1. gas-phase silylation Cu(P(CH3)3)(acac) + Si2H6 → Cu(P(CH3)3)(SiH3) + SiH3OC(CH3)(CHC(CH3)(O)), acac: acetylacetonate: ωB97X-D3(BJ) first reactant's reacting Cu–O bond length 1.99 angstrom, Mayer bond order (MBO) of the reactive Cu–O bond in the first reactant 0.83, Cu partial charge in the first reactant (Hirshfeld scheme) 0.29 e, length of the Si-Si bond of the second reactant that undergoes reaction 2.33 angstrom, Mayer bond order of the reacting Si–Si bond in the second reactant 0.95, reaction-site Si charge in the second reactant from Hirshfeld population analysis 0.2 e
2. the reactant complex of the gas-phase protolysis Cu(dmap)2 + N2H4 → Cu(NH2NH)(dmap) + Hdmap, doublet; Hdmap: 1-dimethylamino-2-propanol, dmap: 1-dimethylamino-2-propoxide: ωB97X-D3(BJ) Cu–O separation for the bond that undergoes scission in the reaction 1.92 angstrom, MBO of the Cu–O bond that breaks in the reaction 1.00, H–N separation for the bond that undergoes scission in the reaction 1.02 angstrom, MBO of the H–N bond that breaks in the reaction 0.97, Cu-N bond distance (bond that forms during the reaction) 2.30 angstrom, Mayer bond order for the copper–nitrogen bond established in the course of the reaction 0.27